Computed values

crystal & system & functional & remark & lower limit of the base-10 logarithm of the rate of uptake on TiN(100) relative to that on Si$_{3}$N$_{4}$ at 150 °C & lower limit of the base-10 logarithm of the rate of uptake on TiN(100) relative to that on Si$_{3}$N$_{4}$ at 250 °C & lower limit of the base-10 logarithm of the rate of uptake on TiN(100) relative to that on Si$_{3}$N$_{4}$ at 350 °C & upper limit of log10 of the uptake rate on TiN(100) over that on Si$_{3}$N$_{4}$ at 150 °C & upper limit of log10 of the uptake rate on TiN(100) over that on Si$_{3}$N$_{4}$ at 250 °C & upper limit of log10 of the uptake rate on TiN(100) over that on Si$_{3}$N$_{4}$ at 350 °C \\
\hline
bare TiN(100) versus amorphous Si3N4 with 4.3 NH2 and 4.3 NH per nm² & initial uptake of tricarbonyl(trimethylenemethane)ruthenium after the inhibitor 1-hexyne (100 Pa; a layer with a one-molecule gap in each cell wherever it stays), precursor at 10 Pa & transition-state theory on rev-vdW-DF2//r²SCAN+rVV10 (no better than guessing on published processes) & this method missed its lab check on sticking probabilities; first steps on ideal surfaces, not a film's selectivity; one patch of a glass that a learned potential made; the limits are for a further step that takes 1 s or no time; the slab has a lower form; this approach missed its lab check on selectivity; uptake on TiN(100) is rough & 3.8 & -11.1 & -1.6 & 13.7 & 7.4 & 9.7 \\